DFT results

conversion of Rh(acac)(CO)2* to co-adsorbed Rh(CO)2* and acac* on Rh(111) covered beforehand with 3.8 CO per nm², 1.57 nm² cell, acac: acetylacetonate; RPBE//rev-vdW-DF2; energy barrier for the surface reaction from the adsorbed initial state 1.14 eV; TS energy vs. gas-phase reactant 0.58 eV; transition-state destabilization relative to the clean surface, both energies referenced to the gas (positive = less stable) 0.35 eV
elementary step PCH3* → CH3* + P* on the Al/Cu-terminated θ-CuAl2(101) surface; r2SCAN+rVV10//rev-vdW-DF2 (remark: the same calculation in rev-vdW-DF2 missed its lab check); energy barrier for the surface reaction from the adsorbed initial state 1.28 eV
*CNH2 → *CNH + *H on the Co/Si-terminated CoSi2(110) facet; r2SCAN+rVV10//rev-vdW-DF2 (remark: the same calculation in rev-vdW-DF2 missed its lab check); energy barrier for the surface reaction from the adsorbed initial state 1.03 eV
chd* → cyclo[CH2CHCHCHCHCH]* + H* on the (111) facet of Ir precovered with 2.9 PF3 per square nanometre, 1.03 nm² cell, chd: 1,3-cyclohexadiene; optB88-vdW//rev-vdW-DF2 (remark: the same calculation in rev-vdW-DF2 missed its lab check on clean surfaces' barriers); energy barrier for the surface reaction from the adsorbed initial state 0.70 eV; transition-state destabilization relative to the clean surface, both energies referenced to the gas (positive = less stable) 0.29 eV
elementary step MoO2* → MoO* + O* on the Si-terminated (110) surface of Mo3Si at a preadsorbed Si coverage of 14.8 nm⁻², 1.35 nm² cell; r2SCAN+rVV10//rev-vdW-DF2 (remark: the same calculation in rev-vdW-DF2 missed its lab check on clean surfaces' barriers; the surface itself rearranges; a ligand has nearly left the adsorbed molecule; the layer has a lower arrangement that the search missed; the saddle has no imaginary mode on a rigid slab; a lower path, on which other bonds change too, may exist; the barrier may be too low, as DFT didn't follow the whole path); energy barrier for the surface reaction from the adsorbed initial state 0.47 eV
*CH2OH → *HCHO + *H on the Al/Ru-terminated RuAl(110) facet; rev-vdW-DF2 (remark: this method missed its lab check); energy barrier for the surface reaction from the adsorbed initial state 0.69 eV
C2H2* → CHC* + H* on Ru/Si-terminated CsCl-type RuSi(110) with 14.4 Si/nm² preadsorbed, 0.97 nm² cell; RPBE//rev-vdW-DF2 (remark: the surface itself rearranges; an adsorbed state may be short-lived; the barrier may be too high, as the path starts above the reactants' lowest state; the barrier may be too low, as DFT didn't follow the whole path); energy barrier for the surface reaction from the adsorbed initial state 1.92 eV
dissociation of adsorbed HCOOH into adsorbed COOH and H on CH2CHCH2-precovered Ru(0001) (2.9 CH2CHCH2 per nm²), 1.02 nm² cell; rev-vdW-DF2 (remark: this method missed its lab check on clean surfaces' barriers); energy barrier for the surface reaction from the adsorbed initial state 0.30 eV; E_TS − E(separately adsorbed products) 1.10 eV; transition-state destabilization relative to the clean surface, both energies referenced to the gas (positive = less stable) 0.12 eV
reaction HfCp2* → Hf(Cp)* + (Cp)* on Hf/N-terminated HfN(100); RPBE//rev-vdW-DF2 (remark: DFT didn't follow the whole path); energy barrier for the surface reaction from the adsorbed initial state 0.74 eV
the reaction CN* → C* + N* on Si-terminated HfSi(210) (axes b < c < a); optB88-vdW//rev-vdW-DF2 (remark: the same calculation in rev-vdW-DF2 missed its lab check; the surface itself rearranges); energy barrier for the surface reaction from the adsorbed initial state 0.69 eV
reaction Ir(Me-amd)(CO)* → Ir(Me-amd)* + CO* on Si-terminated IrSi(011) (axes b < a < c) precovered with 15.3 Si per nm², 1.57 nm² cell, Me-amd: N,N'-dimethylacetamidinate; optB88-vdW//rev-vdW-DF2 (remark: the same calculation in rev-vdW-DF2 missed its lab check on clean surfaces' barriers; the surface itself rearranges; the layer is metastable); energy barrier for the surface reaction from the adsorbed initial state 0.90 eV; transition-state destabilization relative to the clean surface, both energies referenced to the gas (positive = less stable) -0.90 eV
the reaction PF2* → PF* + F* on Pt(111); r2SCAN+rVV10//rev-vdW-DF2 (remark: the same calculation in rev-vdW-DF2 missed its lab check); energy barrier for the surface reaction from the adsorbed initial state 1.13 eV
reaction Al(N(CH3)2)(dmap)* → Al(dmap)* + N(CH3)2* on Al/Cu-terminated η2-CuAl(001) (axes b < c < a), dmap: 1-dimethylamino-2-propoxide; r2SCAN+rVV10//rev-vdW-DF2 (remark: the same calculation in rev-vdW-DF2 missed its lab check); energy barrier for the surface reaction from the adsorbed initial state 1.37 eV
the reaction CH3CH(CH3)NCH* → CH3C(CH3)NCH* + H* on Ni/Si-terminated NiSi(010) (axes b < a < c); rev-vdW-DF2 (remark: this method missed its lab check); energy barrier for the surface reaction from the adsorbed initial state 0.53 eV
reaction Al(C2H5)2(MeCp)* → Al(C2H5)2* + (MeCp)* on Al-terminated D023-ZrAl3(110); optB88-vdW//rev-vdW-DF2 (remark: the same calculation in rev-vdW-DF2 missed its lab check; a reactant or product has no intact minimum); energy barrier for the surface reaction from the adsorbed initial state 0.23 eV; TS energy vs. gas-phase reactant -1.07 eV
the reaction CHCHCHCHCCH* → CHCCHCHCHC* + H* on Cu(111); r2SCAN+rVV10//rev-vdW-DF2 (remark: the same calculation in rev-vdW-DF2 missed its lab check); energy barrier for the surface reaction from the adsorbed initial state 0.69 eV
*Mo(NH3)P → *MoP + *NH3 on β-Mo2N(001) (Mo/N-terminated); r2SCAN+rVV10//rev-vdW-DF2 (remark: the same calculation in rev-vdW-DF2 missed its lab check); energy barrier for the surface reaction from the adsorbed initial state 0.85 eV
elementary step SiHCl3* → SiCl3* + H* on the Si-terminated (10-12) surface of TaSi2 at a preadsorbed Si coverage of 11.8 nm⁻², 1.53 nm² cell; RPBE//rev-vdW-DF2 (remark: the reactant is unbound in this method, so this means little); energy barrier for the surface reaction from the adsorbed initial state 0.56 eV
dissociation of adsorbed CH3OH into adsorbed CH3O and H on CO-precovered Mo(110) (7.1 CO per nm²), 1.12 nm² cell; rev-vdW-DF2 (remark: this method missed its lab check on clean surfaces' barriers; the barrier may be too high, as the path starts above the reactants' lowest state); energy barrier for the surface reaction from the adsorbed initial state 0.56 eV; E_TS − E(separately adsorbed products) 1.62 eV; transition-state destabilization relative to the clean surface, both energies referenced to the gas (positive = less stable) -0.02 eV
cleavage of chlorine from surface-bound SiCl2OH, with SiClOH and Cl both staying adsorbed, on Mo5Si3(110) terminated by silicon; RPBE//rev-vdW-DF2; energy barrier for the surface reaction from the adsorbed initial state 0.36 eV
reaction Ni(CO)4* → Ni(CO)3* + CO* on Al/Ni-terminated NiAl(110) precovered with 10.7 H per nm², 0.94 nm² cell; RPBE//rev-vdW-DF2 (remark: the layer rearranges into a higher form than its reference, and a lower one may exist; the saddle has no imaginary mode on a rigid slab; the reactant is unbound in this method, so this means little); energy barrier for the surface reaction from the adsorbed initial state 0.64 eV
reaction TiBr* → Ti* + Br* on Al-terminated Al3Ti(110) precovered with 5.7 Al(CH3) per nm², 1.4 nm² cell; optB88-vdW//rev-vdW-DF2 (remark: the same calculation in rev-vdW-DF2 missed its lab check on clean surfaces' barriers; the layer rearranges into a lower form than its reference; the layer has a lower arrangement that the search missed; the barrier may be too high, as the path starts above the reactants' lowest state; the saddle has no imaginary mode on a rigid slab; counts from the reactant's rearranged layer; the top may be too high, as its layer is in a higher form than the reactant's; the search may have missed a lower arrangement of the layer); energy barrier for the surface reaction from the adsorbed initial state 1.41 eV
H2* → 2 H* on silicon-terminated NiSi2(111) precovered with 9.5 chlorine atoms per square nanometre, 1.15 nm² cell; optB88-vdW//rev-vdW-DF2 (remark: the same calculation in rev-vdW-DF2 missed its lab check on clean surfaces' barriers; the surface itself rearranges; DFT didn't follow the whole path); energy barrier for the surface reaction from the adsorbed initial state 1.10 eV; E_TS − E(separately adsorbed products) 1.24 eV; TS energy vs. gas-phase reactant 1.03 eV; transition-state destabilization relative to the clean surface, both energies referenced to the gas (positive = less stable) 0.26 eV
SiBr2CH3* → CH3* + SiBr2* on W(110); RPBE//rev-vdW-DF2 (remark: the barrier may be far too high, as the path may not begin at the reactant's lowest pose; only an estimate, as no saddle converged; a reactant or product has no intact minimum; further bonds break past the saddle); energy barrier for the surface reaction from the adsorbed initial state 1.86 eV